Calculated properties

[LDA+SOC] InCaF6 (space group Fm-3m), (001) biaxial strain, ε = +3% (remark: doubtful: the average over energy may be far from the value at the Fermi level itself, and can even change the other way): D(E) averaged from about 0.2 eV below to about 0.2 eV above E_F = 1.722 states/eV per atom
[DFT-PBEsol] Bi2Sn3P6 (space group R3m): mean atomic volume = 21.9 Å³/atom
[rVV10] Mo3Nb2Se10 (space group Cm): mean atomic volume = 21.8 Å³/atom
[rev-vdW-DF2] MnKAs (space group P4/nmm), in the BaMnAs lattice: avg. NN distance r_NN = 2.703 Å, mean distance d_avg of the 12 nearest atoms from the K site = 3.650 Å
[DFT-HSE06] Ir3Pd3Ta2Mg4 (space group P4/mmm): D(E) averaged from about 0.4 eV below to about 0.4 eV above E_F = 0.441 states/eV per atom
[rMS-RPBEl] IrMo2O6 (space group P-3m1) (remark: not the ground state): E_f = -1.01 eV per atom
[DFT-PBEsol] TiHf2SiO8 (space group P2/m), external pressure of 9 GPa: mean atomic volume = 10.5 Å³/atom
[DFT-PBEsol] V2Se3 (space group P-31c), in the Cr2Se3 lattice: D(E) averaged from about 0.4 eV below to about 0.4 eV above E_F = 0.973 states/eV per atom, degree of spin polarisation around E_F = 62.80 %, maximum local spin moment = 1.753 Bohr magnetons
[DFT-PBEsol] Co3Ti2Ge (space group P6_3/mmc): E_f = -0.53 eV per atom
[DFT-r2SCAN] Pb3ZnS4 (space group R-3m): E_f = -0.61 eV per atom
[MACE-MPA-0 (machine-learned potential)] CuRu4Ta3 (space group Pmmm), uniaxial strain ε = -2% along [001]: energy relative to the unstrained structure = 4.790 meV/atom, longitudinal stress in uniaxial tension (+) or compression (−) = -5.043 GPa
[TASK] HgCsN3O6 (space group R3) (remark: doubtful): direction-averaged hole mass m_h (harmonic mean) = 1.349 mₑ